Crystal  Symmetry  Case  Theory  Remark  Result
gas-phase dissociation B(NH2)(NHtBu)2 → B(NH2)(NHtBu) + NHtBu  -  -  r²SCAN-D4//ωB97X-D3(BJ)  not checked against measurements  bond dissociation energy at 0 K 4.54 eV
MgO  Fm-3m  Na on Mg's site next to Na on Mg's site, charge 0, spin 1, about D2h symmetry, nucleus: Na with 6 O at 2.20 to 2.30 Å, part of the defect, 2.3 Å from the atom with the most spin, mean of 2 alike  PBEsol on HSE06 geometries  HSE06, which gave the structure, may spread the hole too far; not a gapped ground state in this method  quadrupole coupling eQVzz/h of ²³Na -1.65 MHz; net spin on the atom (in its Voronoi cell) 0.003 electrons
interfacial diffusion of F along the Ti-terminated Ir(111)–TiN(111) coincidence boundary  -  16:13 heterointerface supercell, azimuthal angle 13.9°, misfit strain of 0.8% and 0.8% accommodated in TiN  PBEsol  the same calculation in r2SCAN missed its lab check; an idealized interface; metastable, as the host can rebuild around the defect  energy of the pair of substitutional F and a vacancy on Ir sites above the most stable state of F there 0.97 eV
Ge(111), with one H on each top Ge atom  -  etch step (*Ge)SiBr3 + HCl(g) → *GeH + SiBr3Cl(g) (HCl breaking the last Si-Ge back bond), 1.25 nm² cell  r²SCAN+rVV10  its k-points omit Γ, so the gap may be too wide  highest occupied level of the slab (before the step, relative to vacuum) -4.95 eV; lowest unoccupied level of the slab (before the step, relative to vacuum) -3.46 eV; highest occupied level of the slab (after the step, with any gaseous product gone, relative to vacuum) -4.69 eV
baddeleyite-type hafnium oxide  -  Zr–Zr complex (Zr_Hf–Zr_Hf), charge -1, spin 1/2, about C1 symmetry, nucleus: Hf with 7 O at 2.05 to 2.25 Å, 5.76 Å from the atom with the most spin  DD-PBE0 on HSE06 geometries  -  net spin on the atom (in its Voronoi cell) 0.007 electrons
niobium disilicide  P6222  V in solid solution, Δμi ≤ 0 and vacancy E_f ≥ 0 as the only bounds on the rich limits, no limits from other compounds  optB86b-vdW on r²SCAN geometries  the same calculation in r2SCAN missed its lab check; this route is in doubt  equilibrium activation energy of diffusion by Nb vacancies, from its most stable site (Nb-rich) 8.35 eV; equilibrium activation energy of diffusion by Nb vacancies, from its most stable site (Si-rich) 6.76 eV
Os-Al compound OsAl  Pm-3m  freestanding 1.48 nm (110) film, 7-atomic-layer film with current flowing along [1-10] at 300 K  RPBE on rescaled r²SCAN geometries  not checked against measurements  ballistic conductance per width 17.7 G₀/nm; ballistic conductance per cross-sectional area 0.915 ×10¹⁵ S/m²; ratio to the bulk's ballistic conductance per area 0.686; ratio to the bulk's conductivity (at the same constant relaxation time) 0.510
α-cristobalite SiO2(101) with 4.9 single silanols per nm²  -  Hf atom (in C6H17HfN2S; bonded to 2 N and S, and to 2 O of the surface) of the adsorbed product of the step O-Hf(NEtMe)3* + H2S → O-Hf(NEtMe)2(SH)* + HNEtMe (earlier: Hf(NEtMe)4 binds at O-H and loses NEtMe as HNEtMe), coverage 0.61 per nm²  r²SCAN ΔSCF on r²SCAN+rVV10 geometries  its lab check passed, but had no case like this; its calibration, in a metal, may not carry over; the product may have lower forms; less sure for a transition metal in a compound  core-level Hf 4f7/2 binding energy (from the vacuum level of the adsorbate-free surface, calibrated to one measured line) 21.04 eV
the reaction Ni(CH2CHCH2)* → Ni* + CH2CHCH2* on Si-terminated NiSi2(111) precovered with 15.6 Ni per nm²  -  1.15 nm² cell  harmonic transition-state theory on rev-vdW-DF2  this method missed its lab check on clean surfaces' barriers; the saddle has no imaginary mode on a rigid slab; DFT didn't follow the whole path  log10 of the forward rate constant in s⁻¹ (200 °C) 0.1; log10 of the forward rate constant in s⁻¹ (300 °C) 2.1; log10 of the forward rate constant in s⁻¹ (400 °C) 3.6; log10 of the backward rate constant in s⁻¹ (300 °C, per site at unit coverages) 7.6
HfO2:Ca (Pca2₁, 6.25% cation-site substitution, 3.12% of O sites vacant for charge balance)  -  (001)-oriented film at 0% biaxial strain, single Hf30Ca2O62 special quasirandom structure, lowest unconstrained polarization-switching path found for 32 formula units  HSE06 on r²SCAN+rVV10 geometries  not checked against measurements; the path passes a structure below both polar states  switching barrier 31.7 meV per formula unit
SiI3N(C(CH3)(NCH3))(CH3)* → SiI2N(C(CH3)(NCH3))(CH3)* + I* step on ScSi(010) (Sc/Si termination, axes c < a < b)  -  -  harmonic transition-state theory on RPBE//rev-vdW-DF2  it probably has a faster way to split; no saddle, as the path falls straight to the products; a reactant or product has no intact minimum; further bonds break past the saddle  log10 of the backward rate constant in s⁻¹ (300 °C, per site at unit coverages) -3.7
cubic yttrium oxide  Ia-3  Sb-for-Y substitution (Sb_Y), at the Y site with 6 O neighbors (average distance 2.28 Å), spin moment 1 μB in the -1 charge state and 0 μB in the -2 charge state  HSE06  one charge is never the lowest (negative U); the host also self-traps holes; such values missed their lab check  emission width at 0 K (hole capture at charge -2) 0.46 eV
bond-breaking step that turns adsorbed RuCl4 into adsorbed RuCl3 plus chlorine adatom on Al/Ru-terminated RuAl(110)  -  -  harmonic transition-state theory on rev-vdW-DF2  this method missed its lab check on barriers; it probably has a faster way to split  log10 of the forward rate constant in s⁻¹ (200 °C) 7.7; log10 of the forward rate constant in s⁻¹ (300 °C) 8.6; log10 of the forward rate constant in s⁻¹ (400 °C) 9.2; log10 of the backward rate constant in s⁻¹ (300 °C, per site at unit coverages) 10.4; log10 of the reaction probability per collision from the gas (300 °C) 0.0
F loss from SiF2I2* to give SiFI2* and F* on the Si-terminated (210) facet of HfSi (axis convention b < c < a)  -  -  r²SCAN+rVV10//rev-vdW-DF2  not checked against measurements; an adsorbate has partly split  reaction energy (each species adsorbed separately) -0.85 eV
amorphous In-Ga-Zn oxide (In:Ga:Zn = 10:1:1)  -  In atom (bonded to 5 O; to 7 O without the defect; 2.50 Å from the defect) at an O vacancy (charge +2; the missing O was bonded to 2 In and 2 Zn; nearest metals Zn at 2.2 Å, In at 2.3 Å, In at 2.5 Å, Zn at 2.5 Å and In at 3.4 Å)  r2SCAN  such values missed their lab check, which had only other elements; a learned potential made the glass  quadrupole coupling C_Q of ¹¹⁵In 314 MHz; field-gradient asymmetry η 0.38
adsorbate-free Cu(111)  -  C atom (bonded to 3 H and In; one of 2 alike) of intact adsorbed (3-dimethylaminopropyl)dimethylindium, at a coverage of 1.14/nm²  r²SCAN ΔSCF on r²SCAN+rVV10 geometries  not checked against measurements; partly dissociated, with a bond stretched by over 18%; at best metastable, as a reacted form is lower  core-level C 1s binding-energy shift (relative to C bonded to 3 H and In in gaseous InMe2(dmp), after adding the adsorbate-free surface's work function) -1.16 eV; initial-state part of the C 1s shift (relative to C bonded to 3 H and In in gaseous InMe2(dmp), after adding the adsorbate-free surface's work function) 1.10 eV; final-state (screening) part of the C 1s shift (relative to C bonded to 3 H and In in gaseous InMe2(dmp), after adding the adsorbate-free surface's work function) -2.26 eV
the reaction CHOH* → COH* + H* on Al/Cu-terminated θ-CuAl2(101)  -  -  harmonic transition-state theory on r²SCAN+rVV10//rev-vdW-DF2  the same calculation in rev-vdW-DF2 missed its lab check on barriers  log10 of the forward rate constant in s⁻¹ (200 °C) 0.2; log10 of the forward rate constant in s⁻¹ (300 °C) 2.6; log10 of the forward rate constant in s⁻¹ (400 °C) 4.3; log10 of the backward rate constant in s⁻¹ (300 °C, per site at unit coverages) 5.5
Ge-substituted GaSb (F-43m, 1.56% Ge occupancy on the Ga site, 2.7×10²⁰ cm⁻³)  -  without spin-orbit coupling, r2SCAN+rVV10 cell size and shape kept as before doping, periodically spaced neutral dopants  LAK on r²SCAN geometries  not checked against measurements  shift of the valence band edge on doping (aligned at the host's cores) -0.020 eV; spectral weight kept by the valence band edge 100 %; share of the valence band edge on Ge 0.2 %
the gas-phase protolysis Ni(CH2CHCH2)Cp + CH3CH2OH → Ni(CH3CH2O)Cp + CH3CHCH2  -  -  r²SCAN-D4//ωB97X-D3(BJ)  the same calculation in ωB97M-V missed its lab check on activation energies; spin-contaminated  activation enthalpy at 298 K (from separated reactants, singlet path) 55.7 kJ/mol
added Ag atom in a-Ga2O3  -  net charge +1, mean of the cells  RPA on r²SCAN's orbitals  not checked against measurements; a learned potential made the glass; a lower path may be missing; from 1 of 2 cells  change from r2SCAN in the barrier to migrate 10 Å from its lowest site 0.37 eV
Si(001)/SiO2/HfO2 stack  -  O atom (bonded to 1 Si at 1.56 Å and 1 Hf at 2.00 Å with an angle of 126°; 4.0 Å from the defect's centre; 0.1 Å into the amorphous HfO2 from the SiO2/HfO2 interface nearest the channel's upper face) at an O vacancy (charge 0; 3.5 Å into the amorphous HfO2 from the SiO2/HfO2 interface nearest the channel's upper face) in a stack  HSE06 ΔSCF  atoms' shifts narrowly missed their lab check; one small model of the interface  core-level O 1s binding-energy shift (relative to the same atom without the defect) -0.04 eV
tungsten carbide  P-6m2  N interstitial (N_i), minimum-energy N_C kick-out configuration, N adjacent to 1 C, C host atoms displaced from lattice sites, N from N2 gas  PBEsol on rescaled r²SCAN geometries  not checked against measurements  solution energy (without zero-point energy) 3.73 eV; solution energy (with zero-point energy from r2SCAN) 3.82 eV
SrTiO3 (perovskite, 8 f.u. cell, 6 Ba in place of Sr, 6 Zr in place of Ti)  -  a single stress-free quasirandom cell with Cm symmetry, pseudocubic lattice constants a ≤ b ≤ c  r²SCAN+rVV10  this method missed its lab check; the cell is polar, so this may be a frozen ferroelectric's response; omits the quantum motion that keeps real SrTiO3 non-polar  soft-mode frequency along a 114 cm-1; soft-mode frequency along b 114 cm-1; soft-mode frequency along c 68 cm-1; soft-mode share of the ionic permittivity along a 0.11; soft-mode share of the ionic permittivity along b 0.11; soft-mode share of the ionic permittivity along c 0.18
amorphous In-Ga-Zn oxide (In:Ga:Zn = 2:3:1)  -  O atom (of a hydroxyl; neighbours In at 2.20 Å (which has 6 O), In at 2.24 Å (5 O), In at 2.26 Å (5 O); H at 0.980 Å; 0.98 Å from the defect) at interstitial H (charge +1; as a hydroxyl; nearest metals Zn at 2.5 Å, Ga at 2.6 Å, In at 2.6 Å, In at 2.7 Å and In at 2.7 Å)  LAK ΔSCF on r²SCAN geometries  a learned potential made the glass; without the cell's charged background, about 0.2 eV higher per unit of positive charge  core-level O 1s binding-energy shift (relative to its element's mean in the defect-free film) 1.51 eV
Si(OSiH3)(OH)2-OSiH3 cluster model of SiO2 at the second transition state of silicon–oxygen bond scission by OH⁻ in aqueous medium  -  6 further explicit waters, etchant at 1 mol/L, associative path; at this point: Si-O breaks  ωB97M-V/SMD//B3LYP-D4  -  Si-O Wiberg bond order (bond to the leaving group) 0.22; intrinsic atomic orbital charge on the central Si 1.89 e; intrinsic atomic orbital charge on the leaving O -1.05 e
diamond cubic Si  Fd-3m  S on Si's site next to interstitial Cl, in its lowest form at each charge  HSE06  it may have changed its form  transition level above the valence band top at -2% biaxial strain in the (001) plane in the most favourable orientation (+1/0) 0.716 eV
tungsten trioxide  P21/c  Br-for-O substitution (Br_O), at the 4e position coordinated by 2 W atoms, mean bond length 1.97 Å, optimal growth conditions for incorporation, with Br and O chemical potentials of -1.08 and -2.3 eV referenced to the pure elements  r²SCAN with HSE06 band edges  a lower state may be missing; the defect may not keep this charge in a larger cell; not checked against measurements  formation energy with Fermi level at valence band top (charge +6) -5.34 eV
perovskite SrZrO3 with 1 Zn for Zr and 2 La for Sr in 8 formula units  -  lowest arrangement found, stress-free, space group P1  r²SCAN+rVV10  not checked against measurements  effective coordination number of La 7.3; largest displacement of La from its ideal site 0.37 Å; mean bond length of Zr 2.095 Å; shortest bond of Zr 2.024 Å; effective coordination number of Zr 6; largest displacement of Zr from its ideal site 0.04 Å
a-Al3O3N  -  one Ne atom  transition-state theory on rev-vdW-DF2 on r²SCAN+rVV10 geometries  not checked against measurements; a learned potential made the glass; uncertain by an order of magnitude or more; a real film may be far more permeable; in some cells the top is approximate, as no saddle converged, or what the saddle joins is unconfirmed, or the barrier is only a lower bound for its path  log10 of the permeability in mol/(m s Pa) (dilute gas, 25 °C, median over 5 cells) -70.3; log10 of the permeability in mol/(m s Pa) (dilute gas, 200 °C, median over 5 cells) -49.4; log10 of the permeability in mol/(m s Pa) (dilute gas, 400 °C, median over 5 cells) -38.9
gaseous TaI2  -  name: tantalum diiodide  binary-encounter-Bethe (BEB) theory on G0W0 levels//ωB97X-D3(BJ)  not checked against measurements; a ground state's spin is unsure  total electron-impact ionization cross section at 8 eV 0.0492 Å²; total electron-impact ionization cross section at 10 eV 0.629 Å²; total electron-impact ionization cross section at 12 eV 2.68 Å²; total electron-impact ionization cross section at 15 eV 6.25 Å²; total electron-impact ionization cross section at 20 eV 10.5 Å²; total electron-impact ionization cross section at 30 eV 15.0 Å²
amorphous InGaZnO4  -  Zn atom (bonded to 4 O; 3.98 Å from the defect) at an O vacancy with one H 2.3 Å away (charge +1; as H on metal; the missing O was bonded to 1 In, 1 Ga and 2 Zn; the metals nearest to the vacant site are Ga at 2.0 Å, Zn at 2.2 Å, Zn at 2.4 Å, In at 3.0 Å and Ga at 3.1 Å)  HSE06 on r²SCAN geometries  such values missed their lab check; a learned potential made the glass  quadrupole coupling C_Q of ⁶⁷Zn 16.7 MHz
titanium  P63/mmc  interstitial helium atom at an I₂-type stacking fault on (0001)  r2SCAN  not checked against measurements  segregation energy (on the lowest site in the fault, negative if bound) -0.507 eV